When cubic Np<sub>4</sub>As<sub>3</sub>P [No. 229] is calculated with AM05 (remark: doubtful: it includes the strain energy of another functional's geometry), the mixing energy relative to NpAs and NpP in the Pm-3m structure is 13.28 meV atom⁻¹.

When a (10-10) surface slab of Y<sub>3</sub>Rh<sub>2</sub>Au<sub>3</sub> (slab thickness of about 12 Å, indexed in the ordered cell, Rh atoms nearest the surface replaced with Pd) is calculated with DFT-PBEsol, the mean distance to the closest neighbouring atom is 2.807 Å, the thickness excluding van der Waals radii is 10.53 Å and the nearest-neighbour distance from a substitution site to the rest of the slab is 2.796 Å.

When orthorhombic Au<sub>4</sub>InSb<sub>3</sub> [No. 65] is calculated with DFT-PBEsol, the density of states N(E) averaged over approximately E<sub>F</sub> ± 0.4 eV is 0.417 states/eV per atom.

When monoclinic HfTiNb<sub>4</sub>Ga<sub>6</sub> [No. 12] is calculated with r2SCAN+SOC, the calculated E<sub>g</sub> is 0.00 eV.

When triclinic In<sub>2</sub>Ga<sub>3</sub>Al<sub>3</sub>Sb<sub>8</sub> [No. 1] is calculated with optB88-vdW, the calculated energy gap between occupied and unoccupied states is 0.030 eV.

When orthorhombic Cs<sub>4</sub>Mg<sub>2</sub>SnSi [No. 38] is calculated with DFT-r2SCAN, the formation energy from the elements is -0.13 eV atom⁻¹.

When cubic AuZn [No. 198] is calculated with r2SCAN+D4, the density of states N(E) averaged over approximately E<sub>F</sub> ± 0.4 eV is 0.231 states/eV per atom.

When Ca2Pd2Au3 [C2/m] is calculated with DFT-PBEsol (remark: without LO-TO splitting), the highest phonon wavenumber at q = 0 (without LO–TO splitting) is 206 cm^-1.

When copper on the iridium site (CuIr) (site 1 of 4) in tetragonal Sc<sub>2</sub>HfIr<sub>9</sub> [No. 123] (site fraction 1/18) is calculated with DFT-PBEsol, the density of states N(E) averaged over approximately E<sub>F</sub> ± 0.4 eV is 0.864 states/eV per atom.

When SrIn8 [I4/mmm] is calculated with DFT-PBEsol, the c<sub>33</sub> is 54.24 GPa, the c<sub>44</sub> is 16.00 GPa, the ν<sub>H</sub> is 0.354, the longitudinal acoustic velocity (polycrystalline average) is 2.880 km s⁻¹, the isotropic aggregate V<sub>S</sub> is 1.371 km s⁻¹ and the elastic-constant Debye temperature T<sub>D</sub> is 153.8 K.

We ran PBEsol+DMFT on a neutral vacant indium site (VIn) (site 1 of 2) in tetragonal MnPt<sub>12</sub>In<sub>3</sub> [No. 123] (periodic cell with 32 atoms) and found that its maximum dynamically screened moment of a d shell in the paramagnetic state is 3.877 μB and its max. d-shell μ<sub>inst</sub> is 3.986 μB.

We ran r2SCAN+rVV10 on lead on the tin site (PbSn) in C15b Laves phase MgCu<sub>4</sub>Sn (site fraction 1/4) and found that its density of states N(E) averaged over approximately E<sub>F</sub> ± 0.4 eV is 0.193 states/eV per atom.